harmonic transition-state theory on optB88-vdW//rev-vdW-DF2 predicts that the reaction cyclo[CCCHCHCHCH]* → CCHCHCHCHC* on Mo/Si-terminated tetragonal MoSi2(110) (remark: the same calculation in rev-vdW-DF2 missed its lab check on barriers) has a log10 of the forward rate constant in s⁻¹ (200 °C) of -7.5, a log10 of the forward rate constant in s⁻¹ (300 °C) of -3.8, a log10 of the forward rate constant in s⁻¹ (400 °C) of -1.2 and a log10 of the backward rate constant in s⁻¹ (300 °C) of -3.7.